First-principles data

| Formula | Space group | Method | Remark | ΔH_mix relative to Pb5SSe4 (Immm) and Pb5STe4 (Immm) [meV per atom] |
|---|---|---|---|---|
| Pb5STe2Se2 | Imm2 | HSE12 | doubtful: it includes the strain energy of another functional's geometry | 17.34 |
| ordered PbS0.2Te0.6Se0.2 | Imm2 | SevenNet-l3i5 (machine-learned potential) | doubtful: the cell and its end members may not have kept one structure | 9.699 |